Compound	Symmetry	Case	Functional	Remark	Result	experiment
TaAgCu$_{4}$	F-43m, no. 216	-	HSE06	-	lowest optical phonon at the zone centre (negative if imaginary) 89.05 cm⁻¹	-
Ba$_{2}$Ag$_{6}$AlGa$_{3}$	P-6m2, no. 187	-	r²SCAN	-	lowest optical phonon at the zone centre (negative if imaginary) 47.39 cm⁻¹	-
RhPdZnAl	P4mm	at 12 GPa	MACE-MPA-0 (machine-learned potential)	-	lowest optical phonon at the zone centre (negative if imaginary) 130.9 cm⁻¹	-
ZrTi$_{3}$Si$_{4}$	Cm, no. 8	uniaxially strained by -1% along [100]	r²SCAN	-	lowest optical phonon at the zone centre (negative if imaginary) 160.4 cm⁻¹	-
Rb$_{2}$HgBi	Cmcm, no. 63	-	PBEsol	-	lowest optical phonon at the zone centre (negative if imaginary) -32.10 cm⁻¹	-
chalcopyrite CuInSe$_{2}$	-	uniaxially strained by +1.6% along [110]	PBEsol	-	lowest optical phonon at the zone centre (negative if imaginary) 56.45 cm⁻¹; mean lattice thermal conductivity at 300 K 7.520 W/(m K); lattice thermal conductivity across the c axis at 300 K 7.512 W/(m K); lattice thermal conductivity along the c axis at 300 K 7.535 W/(m K); mean lattice thermal conductivity at 300 K with a single isotope of each element 7.577 W/(m K)	unstrained CuInSe2 (chalcopyrite, I-42d): thermal conductivity = 3.7 W/(m K) (300 K), thermal conductivity = 0.086 W/(cm K)
YGaCO	R-3m, no. 166	-4.5% uniaxial deformation along [1-100], cell otherwise fixed	r²SCAN	-	lowest optical phonon at the zone centre (negative if imaginary) 89.89 cm⁻¹; mean electronic relative permittivity 7.436; long-wavelength refractive index (mean over directions) 2.727	-
Rb$_{4}$HClBr$_{2}$	P2/m, no. 10	-	PBEsol	-	lowest optical phonon at the zone centre (negative if imaginary) 34.87 cm⁻¹	-
D022 VNi$_{3}$	I4/mmm, no. 139	uniaxially strained by +0.8% along [001]	PBEsol	-	lowest optical phonon at the zone centre (negative if imaginary) 212.0 cm⁻¹	-
Hf$_{2}$ZrWN$_{4}$	Pmm2, no. 25	-	PET-MAD-S 1.6 (machine-learned potential)	-	lowest optical phonon at the zone centre (negative if imaginary) 117.1 cm⁻¹	-
CoGe$_{2}$	Cmce, no. 64	sheared by +1.8% between the [001] and [100] axes	r²SCAN	-	lowest optical phonon at the zone centre (negative if imaginary) 116.5 cm⁻¹	-
AuK4RbAs2	R-3m	on the lattice of RbK4AuSb2	r²SCAN	-	lowest optical phonon at the zone centre (negative if imaginary) 23.08 cm⁻¹	-
Ba$_{3}$MgO	Pm-3m, no. 221	-	HSE06	-	lowest optical phonon at the zone centre (negative if imaginary) 20.33 cm⁻¹	-
CdHg$_{2}$Zn$_{3}$Te$_{6}$	Pmm2, no. 25	-	r²SCAN	-	lowest optical phonon at the zone centre (negative if imaginary) 19.31 cm⁻¹; mean lattice thermal conductivity at 300 K 1.477 W/(m K); mean lattice thermal conductivity at 300 K with a single isotope of each element 1.495 W/(m K)	-
GaAl$_{2}$BP$_{4}$	Pm, no. 6	-	PBEsol	-	lowest optical phonon at the zone centre (negative if imaginary) 106.7 cm⁻¹	-
AsSCl	P6$_{3}$mc, no. 186	-	PET-MAD-S 1.6+D3(BJ) (machine-learned potential)	-	lowest optical phonon at the zone centre (negative if imaginary) 28.12 cm⁻¹	-
ZnNi$_{2}$In	Pmm2, no. 25	cell parameters taken from ZnPt$_{2}$In	r²SCAN	-	lowest optical phonon at the zone centre (negative if imaginary) 32.91 cm⁻¹	-
WAs$_{2}$	C2/m, no. 12	(010)-plane biaxial strain: +2.4%, cell clamped out of plane	PBEsol	-	lowest optical phonon at the zone centre (negative if imaginary) 110.3 cm⁻¹	-
Ga$_{4}$SiO$_{8}$	C2/m, no. 12	+3% (001) biaxial strain	PBEsol	-	lowest optical phonon at the zone centre (negative if imaginary) 101.3 cm⁻¹; mean electronic relative permittivity 3.886; long-wavelength refractive index (mean over directions) 1.971	-
Au$_{2}$Zn	I4/mmm, no. 139	-	HSE06	-	lowest optical phonon at the zone centre (negative if imaginary) 66.59 cm⁻¹	-
CoGe$_{2}$Al$_{6}$	P-62m, no. 189	-	PBEsol	-	lowest optical phonon at the zone centre (negative if imaginary) 88.78 cm⁻¹; resistivity from phonons at 300 K (in the basal plane) 21.64 μΩ cm; resistivity from phonons at 300 K (along c) 7.286 μΩ cm; electron-phonon coupling constant λ 0.295; electrons' mean free path at 300 K 14.62 nm	-
3R-MoSe2	R3m	-	rVV10	-	lowest optical phonon at the zone centre (negative if imaginary) 157.9 cm⁻¹	-
Pd$_{2}$Fe$_{7}$	P-31m, no. 162	-	r²SCAN	doubtful: the cells may be in different spin or electronic states, so their differences needn't come from the stated change	lowest optical phonon at the zone centre (negative if imaginary) 86.25 cm⁻¹	-
MgHgGe$_{2}$As$_{4}$	I-4, no. 82	-	BEEF-vdW	-	lowest optical phonon at the zone centre (negative if imaginary) 35.89 cm⁻¹	-